Within r²SCAN, a Pt(Ir) center (next to 6 Gd and 3 In) in GdIrIn (P31m) (1 of 9 replaced) is found to have a density of states N(E) averaged over approximately EF ± 0.4 eV of 0.626 states/eV per atom, a spin polarization ratio near the Fermi energy of 8.52 %, a net μ_spin per cell of 65.09 μB and a largest single-site spin moment (m_max) of 7.135 μB.

A Na(Ni) center in Ni2In3 (P-3m1) (1 of 12 replaced) was studied in GGA-PBEsol, where its substitution energy E_sub equals 1.7 eV.